Computed values

With TASK, we obtain for W2Si [P-31m] a density of states within about 0.2 eV of the Fermi level of 0.363 states/eV per atom.